* Al5SiAs2Sb4 (Cm, monoclinic), dopants far apart: DFT (PBEsol) (remark: doubtful: the reference from which the result counts may be unsound) interaction energy of the pair (negative for attraction) -0.058 eV
* SnIn5Se6 (Cm, monoclinic), pair arrangement: intermediate: rMS-RPBEl (remark: doubtful: it includes the strain energy of another functional's geometry) interaction energy of the pair (negative for attraction) -0.109 eV
* Mo2Ta2SSe6I (Cm, monoclinic), dopants far apart: r2SCAN+D3(BJ) interaction energy of the pair (negative for attraction) 0.170 eV
* Rh11CdTa4 (Ama2, orthorhombic), dopants far apart: r2SCAN+SOC (remark: doubtful: it includes the strain energy of another functional's geometry) interaction energy of the pair (negative for attraction) 0.038 eV
* Ni3La4CO7 (C2, monoclinic), pair arrangement: intermediate: DFT (r2SCAN) (remark: doubtful: the reference from which the result counts may be unsound) interaction energy of the pair (negative for attraction) -0.021 eV
* CoZn5Ti6N2 (Cm, monoclinic), small pair separation: hybrid DFT (HSE06) (remark: doubtful: it includes the strain energy of another functional's geometry) interaction energy of the pair (negative for attraction) -0.453 eV
* Co6Ta3AsP5 (P31c, trigonal), dopants far apart: r2SCAN+rVV10 (remark: doubtful: it includes the strain energy of another functional's geometry) interaction energy of the pair (negative for attraction) -0.035 eV
* Au2Zn13Cd3Se12Te6 (P1, triclinic), small pair separation: DFT (PBEsol) (remark: doubtful: the reference from which the result counts may be unsound) interaction energy of the pair (negative for attraction) -0.622 eV